DFT results

1. rhombohedral ordered In₀.₇₅Al₀.₂₅P₀.₂₅Sb₀.₇₅ in R3m: PBEsol volume 24.4 Å³ per atom
2. monoclinic HfVS₄ in P2₁/c: r2SCAN (remark: doubtful: it includes the strain energy of another functional's geometry) E_form -1.27 eV per atom
3. orthorhombic Ta₃VS₁₀ in Pmm2, under 4 GPa: PBE longest center-to-vertex distance in the Ta coordination polyhedron 2.615 Å, relative volume change -4.366 %
4. monoclinic K₂H₂OS in Pm: PBEsol K-site bond distance averaged over the first neighbor shell 3.042 Å
5. tetragonal Sn₄As in I4/mmm: WC density of electronic states g(E) within roughly 0.2 eV on either side of the Fermi level 0.565 states/eV per atom
6. trigonal AlB₂N₃ in P3m1: rVV10 volume 9.1 Å³ per atom
7. Ca2ScNbO6 in Pmm2: PBEsol mass density 3.994 g cm⁻³, average nearest-neighbour interatomic distance 2.001 Å, lattice parameter a 3.936 Å, cell parameter along the b axis 7.900 Å, length of lattice vector c 4.199 Å, ⟨dNN⟩ (Sc site, 5-fold coordination) 2.028 Å
8. tetragonal ordered Ga₀.₈Al₀.₂Sb in I4̄: MACE-MPA-0 (machine-learned potential) lowest Γ-point phonon frequency excluding acoustic modes (imaginary reported as negative) 68.95 cm^-1
9. orthorhombic MnFePtNi₉ in Amm2, +1.5% uniaxial deformation along [100]: PBEsol (remark: doubtful) strain averaged over the two transverse directions -0.555 %
10. CoNiSn4 in P4/nmm: PBE density of electronic states g(E) within roughly 0.4 eV on either side of the Fermi level 0.498 states/eV per atom
11. TiVO4 in Pnc2: PBE calculated bandgap 0.00 eV
12. monoclinic Mg₆ZnO₇ in C2/m, +1% biaxial strain parallel to (100): rigid-ion Morse (force field) strain energy 2.029 meV per atom, ⟨σ∥⟩ (tension positive) 3.367 GPa
13. cubic CoCuAl in F4̄3m, +0.5% biaxial strain parallel to (111): PBE density of electronic states g(E) within roughly 0.2 eV on either side of the Fermi level 1.028 states/eV per atom, mean Fermi velocity ⟨vF⟩ 2.576 10⁵ m/s, spin polarization ratio near the Fermi energy -41.28 %, maximum atom-resolved spin moment 0.686 μ_B, strain energy 0.031 meV per atom, ⟨σ∥⟩ (tension positive) 0.107 GPa
14. cubic strontium titanium oxide, [001] axis strained by -1.5%, remaining dimensions unchanged: B3LYP calculated bandgap 3.60 eV [measured: unstrained SrTiO3 (Pm-3m): band gap = 3.2 eV (bulk)]
15. tetragonal ordered In₀.₇₅Ga₀.₂₅Te in I4̄2m: PBE volume 32.4 Å³ per atom
16. tetragonal AlVAs₂Br₂ in I4̄m2, +3% biaxial strain in (001), no Poisson relaxation: PBE (remark: doubtful) density of electronic states g(E) within roughly 0.2 eV on either side of the Fermi level 1.121 states/eV per atom
17. cubic Zr₃Tl in Pm3̄n: SevenNet-0 (machine-learned potential) G_VRH 14.08 GPa, E_Hill 40.19 GPa, elastic stiffness c11 146.0 GPa, elastic stiffness c12 64.85 GPa, elastic stiffness c44 5.62 GPa, polycrystalline Poisson's ratio ν (Hill average) 0.427
18. monoclinic LuAlTa₂O₈ in P2: PBE effective mass of electrons 3.01 m_e
19. anhydrite (calcium sulphate): r²SCAN+rVV10 calculated bandgap 6.79 eV
20. orthorhombic TaMoIr₃Co₃ in Amm2: MACE-MPA-0 (machine-learned potential) volume 13.5 Å³ per atom
21. spinel nickel germanate, +1.5% biaxial strain parallel to (001): rigid-ion Morse (force field) strain energy 3.757 meV per atom, ⟨σ∥⟩ (tension positive) 3.858 GPa
22. trigonal ordered CdSe₀.₇₅Te₀.₂₅ in P3m1, +1.5% uniaxial deformation along [0001]: HSE06 calculated minimum direct band gap 0.888 eV
23. monoclinic TaNbO₅ in P2/m: PBE effective mass of electrons 1.41 m_e
24. tetragonal In₃P₂As in I4̄m2, +1.6% biaxial strain in (100), no Poisson relaxation: HSE06 calculated bandgap 0.79 eV